{"compound": "tetragonal P4mm PbZr0.5Ti0.5O3(001) ferroelectric capacitor with Ir(001) electrodes under short-circuit boundary conditions", "system": "thickness 17 cation planes, (Zr,Ti)O2 terminal planes, ordered Zr/Ti alloy, electrode fcc Ir matched to the film lattice, ideal abrupt monodomain model", "method": "PBEsol on r2SCAN+rVV10 geometries", "remark": "the same calculation in r2SCAN+rVV10 missed its lab check; carriers spilled into the film in r2SCAN+rVV10, so barriers and fields reflect a pinned band edge, not the interface; includes any change in the interface's bonding", "switching-induced shift of the electron injection barrier (P away from minus toward the electrode) [eV]": 1.08}
{"compound": "reaction HfCp(NH)Cl3* → Hf(HCl)CpNCl2* on Hf/N-terminated HfN(100)", "method": "r2SCAN+rVV10//rev-vdW-DF2", "remark": "the same calculation in rev-vdW-DF2 missed its lab check; probably too high; no saddle, and the path may rise further", "E_max(proposed path) − E(adsorbed reactant) [eV]": 3.29}
{"compound": "bare Ta(110) facet", "system": "reaction OMe* → H2C=O* + H* (ligand's decomposition on a metal; following MeOH → OMe* + H), surface supercell of 1.23 nm²", "method": "transition-state theory on r2SCAN+rVV10", "decadic logarithm of the kinetic constant for passing over the barrier, k in s⁻¹, at 100 °C": 3.8, "decadic logarithm of the kinetic constant for passing over the barrier, k in s⁻¹, at 200 °C": 5.6, "decadic logarithm of the kinetic constant for passing over the barrier, k in s⁻¹, at 300 °C": 6.8, "decadic logarithm of the kinetic constant for passing over the barrier, k in s⁻¹, at 400 °C": 7.6}
{"compound": "bare TiN(100)", "system": "surface Ti atom (bonded to 5 N, and to Cl of the adsorbate; 0.1 Å below the adsorbate-free surface's top heavy atom; one of 2 alike) beside the adsorbed product of the step BCl3 → BCl2* + Cl*, coverage 0.86 per nm²", "method": "RPBE ΔSCF on r2SCAN+rVV10 geometries", "remark": "its lab check passed, but had no case like this; the product may have lower forms", "ΔE_B(Ti 2p3/2) relative to the substrate line [eV]": 0.05}
{"compound": "β-Si3N4(0001) with 6.0 NH2 and 6.0 NH per nm²", "system": "reaction N-H* + NiCp2 → N-Ni(C5H5)* + CpH (first ligand exchange), 1.50 nm² cell", "method": "RPBE//r2SCAN+rVV10", "remark": "not checked against measurements", "adsorption energy of the reactant before it reacts (negative values mean binding) [eV]": 0.26, "E(separated products, best site found) − E(separated reactants) [eV]": 0.95}
{"compound": "rock-salt MgO", "system": "aluminum-for-magnesium substitution neighboring a boron-for-magnesium substitution (Al_{Mg}–B_{Mg}), charge +1, Cs symmetry, local vibrational mode: the 3rd highest of 3", "method": "PBEsol at r2SCAN's lattice", "remark": "its lab check passed, but had no case like this", "harmonic wavenumber [cm-1]": 794}
{"compound": "amorphous In-Ga-Zn-O (In:Ga:Zn = 1:1:2)", "system": "Ga atom (bonded to 4 O at 1.81 to 1.87 Å), quenched sample no. 7, free of defects", "method": "HSE06 on r2SCAN geometries", "remark": "such values missed their lab check; a learned potential made the glass", "⁷¹Ga quadrupole coupling constant (C_Q) [MHz]": 19.3}
{"compound": "the gas-phase dissociative ionization e⁻ + BCl2(hmds) → BCl2⁺ + hmds + 2 e⁻", "system": "hmds: bis(trimethylsilyl)amido", "method": "ωB97M-V//ωB97X-D3(BJ)", "remark": "not checked against measurements", "thermodynamic energy threshold E_thr at 0 K [eV]": 12.93}
{"compound": "substitutional Rh impurity at a lattice site 4.5 Å beneath the (111) surface of Pd", "method": "r2SCAN+rVV10 on rescaled rev-vdW-DF2 geometries", "remark": "the same calculation in rev-vdW-DF2 missed its lab check on pure metals", "energy to replace one palladium atom with rhodium using the elemental solids as reservoirs [eV]": 0.29}
{"compound": "a-In2O3", "system": "reaction In-O + NH3 → In-NH2 + H-O of one molecule with one In-O bond, for one 2.15 Å In–O linkage taken as typical, its attacked In having 5 bonds to O and its outgoing O bridging 4 In at 99°, 102° and 107° to the linkage", "method": "rev-vdW-DF2 on r2SCAN+rVV10 geometries", "remark": "not checked against measurements; a learned potential made the glass; other bonds change too; the search is unsure in glasses with a metal", "pre-reactive complex energy relative to the separated reactants (free molecule and empty glass) [eV]": 2.77}
{"compound": "wurtzite GaN co-doped with Be (4.17% of cation sites) and Hf (4.17% of cation sites)", "system": "zero stress, one Ga44Be2Hf2N48 special quasirandom structure (SQS)", "method": "r²SCAN", "remark": "not checked against measurements", "longitudinal wave velocity along the c axis at constant electric displacement [km s⁻¹]": 7.81}
{"compound": "NbOClBr monolayer, NbOI2 structure type, alternately Cl- and Br-bridged, dimerized across Cl", "system": "optimized after seeding polar displacements", "method": "LDA", "remark": "not checked against measurements", "vacuum-aligned VBM (upper-side vacuum) [eV]": -6.076, "conduction band edge with respect to the vacuum level above the slab [eV]": -5.421}
{"compound": "Hf-site Zn near the a-HfO2/a-In3GaZn2O8 interface", "system": "6-coordinated site (all O) in amorphous HfO2, 1.7 Å away from interface 2", "method": "r²SCAN", "remark": "one site in one model; shallow levels aren't counted", "energetically favored charge state with the Fermi level at the top of the valence band of amorphous In3GaZn2O8 [e]": 1, "stable charge state at the CBM of amorphous In3GaZn2O8 [e]": -2}
{"compound": "amorphous oxide of In and Zn in the atomic ratio 1:5", "system": "In atom (bonded to 6 O; 3.55 Å from the defect) at an O vacancy holding one H (charge -1; as H on metal; the missing O was bonded to 4 Zn; nearest metals Zn at 1.7 Å, Zn at 1.8 Å, Zn at 1.9 Å, Zn at 2.1 Å and Zn at 3.2 Å)", "method": "r²SCAN", "remark": "such values missed their lab check, which had only other elements; a learned potential made the glass; it may ionize in a larger cell; metals trap two of the electrons, and in HSE06 such forms are almost never as stable as charge +1", "C_Q(¹¹⁵In) [MHz]": 206, "η (EFG)": 0.77}
{"compound": "wurtzite AlN", "space_group": "P63mc", "system": "Sc on Al's site next to Zr on Al's site, charge 0, spin 1/2, about C1 symmetry, nucleus: Sc with 4 N at 2.05 to 2.10 Å, part of the defect, 3.02 Å from the atom with the most spin", "method": "r2SCAN on HSE06 geometries", "remark": "not checked against measurements; the sign means little, as η is near 1", "⁴⁵Sc quadrupolar coupling constant C_Q [MHz]": 15.3}
{"compound": "β-Ga2O3", "space_group": "C2/m", "system": "Hf on Ga's site next to interstitial O, charge +1, on the Ga site with 6 O at 1.94 to 2.07 Å and the O site with 3 Ga at 1.84 to 1.94 Å, atom: Ga with 5 O at 1.82 to 2.05 Å, 2.1 Å from the defect", "method": "PBEsol ΔSCF on r2SCAN geometries", "remark": "such values missed their lab check, which had only other elements", "Ga 2p XPS chemical shift vs. the equivalent site in the defect-free crystal [eV]": 0.70, "Ga 2p core-level shift with respect to the site-averaged pristine bulk value [eV]": 0.77}